amorphous In-Ga-Zn oxide (In:Ga:Zn = 2:1:3), In atom (bonded to 6 O at 2.05 to 2.38 Å), defect-free, quenched sample 7
functional: r2SCAN meta-GGA
remark: such values missed their lab check, which had only other elements; a learned potential made the glass; the sign means little, as η is near 1
quadrupole coupling C_Q of ¹¹⁵In: -133 MHz
field-gradient asymmetry η: 0.99

amorphous In-Ga-Zn oxide (In:Ga:Zn = 2:3:1), In atom (bonded to 5 O; 3.94 Å from the defect) at an O vacancy (charge +2; the missing O was bonded to 2 In, 1 Ga and 1 Zn; nearest metals In at 2.3 Å, Zn at 2.3 Å, In at 2.9 Å, Ga at 2.9 Å and Ga at 3.4 Å)
functional: r2SCAN meta-GGA
remark: such values missed their lab check, which had only other elements; a learned potential made the glass
quadrupole coupling C_Q of ¹¹⁵In: -220 MHz
field-gradient asymmetry η: 0.64

amorphous oxide of In and Ga in the atomic ratio 1:2, In atom (bonded to 5 O; to 6 O without the defect; 2.72 Å from the defect) at an O vacancy (charge 0; the missing O was bonded to 1 In and 3 Ga; nearest metals Ga at 1.6 Å, Ga at 1.7 Å, Ga at 2.3 Å, In at 2.7 Å and Ga at 3.2 Å)
functional: HSE06 on r2SCAN geometries
remark: such values missed their lab check, which had only other elements; a learned potential made the glass
quadrupole coupling C_Q of ¹¹⁵In: 259 MHz

amorphous 10:1:1 indium-gallium-zinc oxide, In atom (neighbours O at 2.19, 2.23, 2.23, 2.29 and 2.42 Å; H at 1.78 Å; nearest metal Zn at 2.94 Å; 1.78 Å from the defect) at an O vacancy holding one H (charge -1; as H on metal; the missing O was bonded to 4 In; nearest metals In at 1.7 Å, In at 1.9 Å, In at 2.6 Å, In at 2.6 Å and In at 4.0 Å)
functional: HSE06 on r2SCAN geometries
remark: such values missed their lab check, which had only other elements; a learned potential made the glass; it may ionize in a larger cell; metals trap two of the electrons, and in HSE06 such forms are almost never as stable as charge +1
quadrupole coupling C_Q of ¹¹⁵In: -307 MHz
field-gradient asymmetry η: 0.25

amorphous 2:1:2 indium-gallium-zinc oxide, In atom (bonded to 5 O; 3.42 Å from the defect) at an O vacancy holding one H (charge +1; as H on metal; the missing O was bonded to 1 Ga and 3 Zn; nearest metals Zn at 2.0 Å, Zn at 2.2 Å, Ga at 2.3 Å, Zn at 2.7 Å and Zn at 3.3 Å)
functional: r2SCAN meta-GGA
remark: such values missed their lab check, which had only other elements; a learned potential made the glass
quadrupole coupling C_Q of ¹¹⁵In: 159 MHz
field-gradient asymmetry η: 0.37

amorphous oxide of In and Zn in the atomic ratio 1:1, In atom (bonded to 5 O; to 6 O without the defect; 2.27 Å from the defect) at an O vacancy holding one H (charge +1; as H on metal; the missing O was bonded to 3 In and 1 Zn; nearest metals Zn at 1.8 Å, In at 2.2 Å, In at 2.3 Å, In at 2.8 Å and In at 2.9 Å)
functional: HSE06 on r2SCAN geometries
remark: such values missed their lab check, which had only other elements; a learned potential made the glass
quadrupole coupling C_Q of ¹¹⁵In: -172 MHz

amorphous In-Zn oxide (In:Zn = 2:1), In atom (neighbours O at 2.06, 2.07, 2.13, 2.17 and 2.30 Å; nearest metal In at 3.19 Å; 2.55 Å from the defect) at interstitial H (charge +1; as a hydroxyl; nearest metals In at 2.6 Å, In at 2.6 Å, In at 2.9 Å, In at 3.4 Å and In at 3.5 Å)
functional: LAK on r2SCAN geometries
remark: such values missed their lab check, which had only other elements; a learned potential made the glass
quadrupole coupling C_Q of ¹¹⁵In: 282 MHz
field-gradient asymmetry η: 0.66

amorphous oxide of In and Zn in the atomic ratio 5:1, In atom (bonded to 6 O at 2.11 to 2.44 Å), quenched sample no. 7, free of defects
functional: HSE06 on r2SCAN geometries
remark: such values missed their lab check, which had only other elements; a learned potential made the glass
quadrupole coupling C_Q of ¹¹⁵In: -184 MHz

amorphous oxide of In and Ga in the atomic ratio 2:1, In atom (bonded to 5 O at 2.10 to 2.28 Å), quenched sample no. 8, free of defects
functional: r2SCAN meta-GGA
remark: such values missed their lab check, which had only other elements; a learned potential made the glass; the sign means little, as η is near 1
quadrupole coupling C_Q of ¹¹⁵In: 151 MHz
field-gradient asymmetry η: 0.99

amorphous 4:1:1 indium-gallium-zinc oxide, In atom (bonded to 6 O at 2.10 to 2.40 Å), quenched sample no. 5, free of defects
functional: r2SCAN meta-GGA
remark: such values missed their lab check, which had only other elements; a learned potential made the glass
quadrupole coupling C_Q of ¹¹⁵In: -114 MHz
field-gradient asymmetry η: 0.64

amorphous In-Zn oxide (In:Zn = 1:2), In atom (bonded to 5 O; 3.19 Å from the defect) at interstitial H (charge -1; as a hydroxyl; nearest metals Zn at 2.5 Å, Zn at 2.7 Å, In at 2.8 Å, Zn at 2.8 Å and In at 3.1 Å)
functional: r2SCAN meta-GGA
remark: such values missed their lab check, which had only other elements; a learned potential made the glass; it may ionize in a larger cell; metals trap two of the electrons, and in HSE06 such forms are almost never as stable as charge +1; includes a lasting rearrangement of the glass
quadrupole coupling C_Q of ¹¹⁵In: 181 MHz
field-gradient asymmetry η: 0.45

amorphous oxide of In and Ga in the atomic ratio 3:1, In atom (bonded to 6 O; to 5 O without the defect; 2.88 Å from the defect) at interstitial H (charge +1; as a hydroxyl; nearest metals In at 2.5 Å, In at 2.7 Å, In at 2.9 Å, In at 3.2 Å and In at 3.3 Å)
functional: r2SCAN meta-GGA
remark: such values missed their lab check, which had only other elements; a learned potential made the glass; the sign means little, as η is near 1
quadrupole coupling C_Q of ¹¹⁵In: 196 MHz
field-gradient asymmetry η: 0.90

amorphous 1:2:1 indium-gallium-zinc oxide, In atom (bonded to 5 O; 3.81 Å from the defect) at an O vacancy holding one H (charge +1; as H on metal; the missing O was bonded to 2 Ga and 1 Zn; nearest metals Ga at 1.7 Å, Zn at 2.2 Å, Ga at 2.9 Å, Ga at 3.0 Å and Zn at 3.3 Å)
functional: HSE06 on r2SCAN geometries
remark: such values missed their lab check, which had only other elements; a learned potential made the glass; includes a lasting rearrangement of the glass
quadrupole coupling C_Q of ¹¹⁵In: 96 MHz

amorphous InGaZnO4, In atom (bonded to 6 O; 3.31 Å from the defect) at an O vacancy (charge +2; the missing O was bonded to 3 In; nearest metals In at 2.1 Å, In at 2.2 Å, In at 2.4 Å, Ga at 3.2 Å and In at 3.3 Å)
functional: r2SCAN meta-GGA
remark: such values missed their lab check, which had only other elements; a learned potential made the glass
quadrupole coupling C_Q of ¹¹⁵In: 122 MHz
field-gradient asymmetry η: 0.75

amorphous 2:1:1 indium-gallium-zinc oxide, In atom (bonded to 5 O; 3.36 Å from the defect) at interstitial H (charge -1; as a hydroxyl; nearest metals Zn at 2.4 Å, Zn at 2.4 Å, Ga at 2.8 Å, In at 2.9 Å and Ga at 3.0 Å)
functional: LAK on r2SCAN geometries
remark: such values missed their lab check, which had only other elements; a learned potential made the glass; it may ionize in a larger cell; metals trap two of the electrons, and in HSE06 such forms are almost never as stable as charge +1
quadrupole coupling C_Q of ¹¹⁵In: 148 MHz

amorphous 5:1:3 indium-gallium-zinc oxide, In atom (bonded to 5 O at 2.08 to 2.28 Å), quenched sample no. 5, free of defects
functional: HSE06 on r2SCAN geometries
remark: such values missed their lab check, which had only other elements; a learned potential made the glass; the sign means little, as η is near 1
quadrupole coupling C_Q of ¹¹⁵In: -134 MHz